Simulation summary

compound  space group  system  theory  static frequency of the lowest optical mode at Γ at 300 K by SCPH in a learned potential [cm⁻¹]
Hf6NiGa2  P-62m, No. 189  temperature: 300  PET-MAD, anharmonic (SCPH), static frequency at 300 K, on a structure that the potential relaxed and DFT didn't  83
Sr3AlO4F  I4/mcm, No. 140  temperature: 300  PET-OMAD, anharmonic (SCPH), static frequency at 300 K, on a structure that the potential relaxed and DFT didn't  71